According to r2SCAN, K₂O in #136 has a mean electron mass of 0.42 electron masses.
According to PBEsol, BeZn₂Se₂Te in #156 has a mean electron mass of 0.12 electron masses.